DFT results

Calculations on a 2D sheet of monoclinic InSb$_{5}$Te$_{9}$ in Cm (2 layers) with HSE06+D3 (remark: doubtful) yield a VBM depth below vacuum of 5.1 eV.
Calculations on the (10-10) hexagonal Al$_{2}$Ag$_{3}$Au$_{3}$ surface in P-62m (12.5 Å film) with MS-PBEl (remark: doubtful: it includes the strain energy of another functional's geometry) yield a surface energy γ of 1.1 J/m^2.
Calculations on Cu on the Ni site in hexagonal NiVP in P-62m (1 in 9) with r2SCAN yield a length of lattice vector a of 5.828 angstrom, a unit-cell parameter c of 3.528 angstrom, an average nearest-neighbor distance at the 12-coordinate dopant site of 2.538 angstrom and a change in cell volume per atom of 0.516 %.
With r²SCAN+D3(BJ), we obtain for S on the Br site in rhombohedral RhTe$_{6}$Br$_{3}$ in R-3c (1 in 12) a calculated widest DOS gap near the Fermi level E$_{F}$ of 1.160 eV and a calculated energy of the lowest unoccupied state relative to the highest occupied state of 0.000 eV.